Si on the Al site in α-Al2O3 (charge +1, atom: Al with 6 O at 1.83 to 2.00 Å, 2.6 Å from the defect) was studied in r2SCAN, where its ground-state q_Bader(Al) equals 2.51 e and its Al Bader charge variation ΔQ with respect to the perfect lattice equals 0.00 e.

A surface Al atom (bonded to 3 N, and to O of the adsorbate; 0.1 Å above the adsorbate-free surface's top heavy atom; one of 2 alike) beside reacted acetylacetone (enol) (split into C5H7O2 (on Al and N) and H (on N)) on clean (10-10)-oriented AlN surface (coverage 1.08 × 10¹⁴ cm⁻²) was studied in r2SCAN on r2SCAN+rVV10 geometries (remark: other products may be lower), where its Bader atomic charge q(Al) in the electronic ground state equals 2.42 e and its final-state Bader charge of Al, including the core-hole charge equals 2.75 e.